Simulation summary

compound	system	method	remark	result
TiSi2(131) surface step SiCl2I2(ad) → SiClI2(ad) + Cl(ad) (Strukturbericht C54, Si/Ti-terminated, cell edges a < b < c)	-	harmonic transition-state theory on r2SCAN+rVV10//rev-vdW-DF2	the same calculation in rev-vdW-DF2 missed its lab check on barriers; it probably has a faster way to split	base-10 logarithm of the per-site reverse rate constant in s⁻¹ at 300 °C and unit coverages -0.2; log10 of the fraction of gas-phase collisions with the surface that lead to reaction at 300 °C 0.0
reaction of adsorbed AlH(CH3)2I with adsorbed Cu to form adsorbed Al(CH3)2I and adsorbed CuH on the Al-terminated (001) surface of θ-phase CuAl2	-	harmonic transition-state theory on r2SCAN+rVV10//rev-vdW-DF2	the same calculation in rev-vdW-DF2 missed its lab check on barriers; only an estimate, as no saddle converged	base-10 logarithm of the per-site reverse rate constant in s⁻¹ at 300 °C and unit coverages 5.8
the reaction Si2H6* + Cl* → SiH3SiH2* + HCl* on Ru/Si-terminated CsCl-type RuSi(110)	-	harmonic transition-state theory on RPBE//rev-vdW-DF2	a bond is so stretched that an adsorbate may be little more than its pieces	base-10 logarithm of the per-site reverse rate constant in s⁻¹ at 300 °C and unit coverages 12.2
the reaction IrH(CO)4* + O* → IrH(CO)3* + CO2* on Ir(111)	-	harmonic transition-state theory on r2SCAN+rVV10//rev-vdW-DF2	the same calculation in rev-vdW-DF2 missed its lab check on barriers; only an estimate, as no saddle converged; a reactant or product has no intact minimum	base-10 logarithm of the per-site reverse rate constant in s⁻¹ at 300 °C and unit coverages 8.0
dissociation step *CH3C(C)CH → *CH3CCH + *C on the (111) facet of Al3Sc terminated by both Al and Sc	-	harmonic transition-state theory on optB88-vdW//rev-vdW-DF2	the same calculation in rev-vdW-DF2 missed its lab check on barriers; an adsorbed atom has sunk below the surface	base-10 logarithm of the per-site reverse rate constant in s⁻¹ at 300 °C and unit coverages -0.3
RuO(CH2CHCHCH2)(ads) → Ru(CH2CHCHCH2)(ads) + O(ads) on the Ru(10-15) surface	-	harmonic transition-state theory on r2SCAN+rVV10//rev-vdW-DF2	the same calculation in rev-vdW-DF2 missed its lab check on barriers	base-10 logarithm of the per-site reverse rate constant in s⁻¹ at 300 °C and unit coverages 5.6
the reaction Nb(CH3)3Cl2* → Nb(CH3)3Cl* + Cl* on Si-terminated NbSi2(10-12)	-	harmonic transition-state theory on RPBE//rev-vdW-DF2	the barrier may be too low, as DFT didn't follow the whole path	base-10 logarithm of the per-site reverse rate constant in s⁻¹ at 300 °C and unit coverages 2.5; log10 of the fraction of gas-phase collisions with the surface that lead to reaction at 300 °C -13.7
dissociation step *Mo(PF2)2(PF3)3 → *Mo(PF2)2(PF3)2 + *PF3 on the (110) facet of Mo	-	harmonic transition-state theory on optB88-vdW//rev-vdW-DF2	the same calculation in rev-vdW-DF2 missed its lab check on barriers; the barrier may be too low, as DFT didn't follow the whole path	base-10 logarithm of the per-site reverse rate constant in s⁻¹ at 300 °C and unit coverages 4.6
surface decomposition of SiHCl* to SiH* + Cl* on the Si termination of tetragonal-phase MoSi2(112)	-	harmonic transition-state theory on rev-vdW-DF2	this method missed its lab check on barriers; the surface itself rearranges	base-10 logarithm of the per-site reverse rate constant in s⁻¹ at 300 °C and unit coverages 7.2
reaction Al(hfac)(CH3)2* → Al(hfac)(CH3)* + CH3* on Rh(111)	hfac: hexafluoroacetylacetonate	harmonic transition-state theory on RPBE//rev-vdW-DF2	the barrier may be far too high, as the path may not begin at the reactant's lowest pose; the path may not begin at the reactant's pose	base-10 logarithm of the per-site reverse rate constant in s⁻¹ at 300 °C and unit coverages 5.4; log10 of the fraction of gas-phase collisions with the surface that lead to reaction at 300 °C -13.4
CHNH2* → NH2* + CH* on Si-terminated TaSi2(10-12)	-	harmonic transition-state theory on r2SCAN+rVV10//rev-vdW-DF2	the same calculation in rev-vdW-DF2 missed its lab check on barriers	base-10 logarithm of the per-site reverse rate constant in s⁻¹ at 300 °C and unit coverages -8.1
the reaction TiCpCl3* + Al(CH3)2Cl* → TiCpCl2* + Al(CH3)2Cl2* on Al-terminated γ-TiAl(110)	-	harmonic transition-state theory on RPBE//rev-vdW-DF2	may include the slab's own magnetism; the program warned about an electronic state; only an estimate, as no saddle converged; further bonds break past the saddle	base-10 logarithm of the per-site reverse rate constant in s⁻¹ at 300 °C and unit coverages -1.3
surface dissociation step AlH2* + * → AlH* + H* on Al/Co-terminated CoAl(110)	-	harmonic transition-state theory on RPBE//rev-vdW-DF2	-	base-10 logarithm of the per-site reverse rate constant in s⁻¹ at 300 °C and unit coverages 12.1
Ti(NH3)Cl4(ads) → TiCl4(ads) + NH3(ads) on mixed-terminated (N/Ti) TiN(100)	-	harmonic transition-state theory on r2SCAN+rVV10//rev-vdW-DF2	the same calculation in rev-vdW-DF2 missed its lab check on barriers; a lower minimum than the products' lies just after the saddle; only an estimate, as no saddle converged	base-10 logarithm of the per-site reverse rate constant in s⁻¹ at 300 °C and unit coverages 7.5
surface dissociation step SiHCl2* + * → SiCl2* + H* on Si/Ti-terminated Ti5Si3(0001)	-	harmonic transition-state theory on RPBE//rev-vdW-DF2	the program warned about an electronic state; its magnetic state may differ from rev-vdW-DF2's	base-10 logarithm of the per-site reverse rate constant in s⁻¹ at 300 °C and unit coverages 1.9
the reaction SiI3OC(CH3)(CHC(CH3)(O))* → SiI2OC(CH3)(CHC(CH3)(O))* + I* on Si-terminated IrSi(011) (axes b < a < c)	-	harmonic transition-state theory on optB88-vdW//rev-vdW-DF2	the same calculation in rev-vdW-DF2 missed its lab check on barriers; the barrier may be too low, as DFT didn't follow the whole path	base-10 logarithm of the per-site reverse rate constant in s⁻¹ at 300 °C and unit coverages -4.6; log10 of the fraction of gas-phase collisions with the surface that lead to reaction at 300 °C 0.0
Al(CH3)2Br(ads) → Al(CH3)2(ads) + Br(ads) on the W(110) surface	-	harmonic transition-state theory on RPBE//rev-vdW-DF2	no saddle was found on the path; a reactant or product has no intact minimum	base-10 logarithm of the per-site reverse rate constant in s⁻¹ at 300 °C and unit coverages 10.7
the reaction CH3N(CH3)CHO* → CH3N(CH)CH3* + O* on Cu(111)	-	harmonic transition-state theory on RPBE//rev-vdW-DF2	-	base-10 logarithm of the per-site reverse rate constant in s⁻¹ at 300 °C and unit coverages 9.8; log10 of the fraction of gas-phase collisions with the surface that lead to reaction at 300 °C -23.6
surface decomposition of SiF2I2* to SiF2I* + I* on the Si termination of tetragonal-phase WSi2(112)	-	harmonic transition-state theory on RPBE//rev-vdW-DF2	-	base-10 logarithm of the per-site reverse rate constant in s⁻¹ at 300 °C and unit coverages -3.9; log10 of the fraction of gas-phase collisions with the surface that lead to reaction at 300 °C -9.9
H2O* + I* → HI* + OH* on Si-terminated RhSi(011) (MnP-type, b < a < c)	-	harmonic transition-state theory on r2SCAN+rVV10//rev-vdW-DF2	the same calculation in rev-vdW-DF2 missed its lab check on barriers; the saddle is mainly another motion than the bond's breaking	base-10 logarithm of the per-site reverse rate constant in s⁻¹ at 300 °C and unit coverages 11.0
reaction Pt(CH3)3(Cp)* → Pt(CH3)2(Cp)* + CH3* on Si-terminated PtSi(011) (axes b < a < c)	-	harmonic transition-state theory on RPBE//rev-vdW-DF2	-	base-10 logarithm of the per-site reverse rate constant in s⁻¹ at 300 °C and unit coverages -10.5; log10 of the fraction of gas-phase collisions with the surface that lead to reaction at 300 °C -11.4
surface dissociation step AlH(CH3)* + * → Al(CH3)* + H* on Al/Rh-terminated RhAl(110)	-	harmonic transition-state theory on optB88-vdW//rev-vdW-DF2	the same calculation in rev-vdW-DF2 missed its lab check on barriers	base-10 logarithm of the per-site reverse rate constant in s⁻¹ at 300 °C and unit coverages 12.4
dissociation of adsorbed cyclo[C(CH2CH3)(SiCl2)CHCHCHCH] into cyclo[C(CH2CH3)(SiCl)CHCHCHCH]* and Cl* on Ni/Si-terminated NiSi(111)	-	harmonic transition-state theory on r2SCAN+rVV10//rev-vdW-DF2	the same calculation in rev-vdW-DF2 missed its lab check on barriers; the surface itself rearranges; the saddle has no imaginary mode on a rigid slab; the barrier may be too low, as DFT didn't follow the whole path	base-10 logarithm of the per-site reverse rate constant in s⁻¹ at 300 °C and unit coverages 5.1
Mo(NH2)Cl4(ad) → Mo(NH)Cl4(ad) + H(ad) on β-Mo2N(001) (Mo/N-terminated)	-	harmonic transition-state theory on r2SCAN+rVV10//rev-vdW-DF2	the same calculation in rev-vdW-DF2 missed its lab check on barriers	base-10 logarithm of the per-site reverse rate constant in s⁻¹ at 300 °C and unit coverages 1.4